The (110) face of zinc-blende titanium(IV) carbide in F-43m, no. 216 (14.9-Å-thick slab) was studied in hybrid DFT (HSE06), where its calculated band gap equals 0.81 eV.

Within TPSS, a Sb-on-Si substitution (Sb_Si) in tetragonal LaRuSi in P4/nmm, no. 129 (substitution level 1/8) (remark: doubtful: it includes the strain energy of another functional's geometry) is found to have a substitution energy of 0.35 eV.

monoclinic PbGe3STe2Se in Pm, no. 6 was studied in GLLB-SC, where its hole mass (harmonic mean over directions) equals 0.502 m_e.

The (110) face of cubic Li2AgSn in Fm-3m, no. 225 (8.9-Å-thick slab) was studied in DFT-LDA, where its work function equals 3.78 eV.

Within DFT (PBEsol), the (100) face of tetragonal zirconium trialuminide (10.0-Å-thick slab) is found to have a density of states within about 0.2 eV of the Fermi level of 0.424 states/eV per atom.

Within BLYP+D3, triclinic SnSiGeO6 in P1, no. 1 is found to have a volume of 14.3 Å³/atom.

Within MACE-MPA-0 (machine-learned potential), trigonal ordered Mg0.25Cd0.25Zn0.5O in P3m1, no. 156 (remark: without LO-TO splitting) is found to have a highest zone-center phonon frequency of 546 cm-1.

Within r2SCAN+rVV10, a neutral In interstitial (In_i) in monoclinic ScInSi2O7 in C2, no. 5 (periodic cell with 33 atoms) is found to have a net spin moment of the cell of 1 μB and a largest spin moment on one atom of 0.075 μB.

A C-on-N substitution (C_N) (next to 6 Zr) in trigonal Zr2NbN3 in P-3m1, no. 164 (substitution level 1/12) was studied in DFT (PBEsol), where its density of states within about 0.4 eV of the Fermi level equals 0.346 states/eV per atom.

Within MACE-MPA-0 (machine-learned potential), rhombohedral PbSn in R-3m, no. 166 is found to have a volume of 29.9 Å³/atom.

A Cd-on-In substitution (Cd_In) in rhombohedral ordered In0.5GaAl0.5O3 in R3, no. 146 (substitution level 1/4) was studied in PBE+D3(BJ) (remark: doubtful: it includes the strain energy of another functional's geometry), where its substitution energy equals 3.02 eV.

The (111) face of cubic Au3Zn in Pm-3m, no. 221 (9.3-Å-thick slab) was studied in DFT-LDA, where its work function equals 5.33 eV.

Within PET-OMat-S (machine-learned potential), a neutral Cl-site vacancy (V_Cl) in trigonal Cs2AgCrCl6 in P-3m1, no. 164 (30-atom cell, chemical potentials of the pure elements) is found to have a formation energy of 2.29 eV.

The (110) face of cubic indium mononitride (InN) in F-43m, no. 216 (8.9-Å-thick slab) was studied in DFT (r2SCAN), where its mean distance to the nearest neighbour equals 2.121 Å, its distance between the film's outermost nuclei equals 7.157 Å and its shortest distance between two atoms equals 2.063 Å.

Neutral Te on the Bi site (Te_Bi) in a sheet of SnBiSbTe4 (28-atom cell, chemical potentials of the pure elements) was studied in DFT-LDA (remark: doubtful: it includes the strain energy of another functional's geometry), where its formation energy equals 1.33 eV.

Within GFN1-xTB (tight binding), neutral S on the Se site (S_Se) (site 1 of 3) in hexagonal ordered NbS0.5Se1.5 in P-6m2, no. 187 (periodic cell with 36 atoms) is found to have a density of states within about 0.4 eV of the Fermi level of 1.064 states/eV per atom.